First-principles data

At the DFT-HSE06 level, migration of the B interstitial in aluminum arsenide (AlAs) (path: the lowest for long-range travel, charge -1) (remark: a rival form or path lies close; not checked against measurements) shows a migration volume (positive if pressure raises the barrier) of -7.1 Å³, a slope of the migration barrier with tensile biaxial strain in the (001) plane (minimum over orientations) of -30 meV/%, a slope of the migration barrier with tensile biaxial strain in the (001) plane (maximum over orientations) of 101 meV/%, a slope of the migration barrier with tensile strain under uniaxial stress along [110] (minimum over orientations) of -116 meV/% and a slope of the migration barrier with tensile strain under uniaxial stress along [110] (maximum over orientations) of 90 meV/%.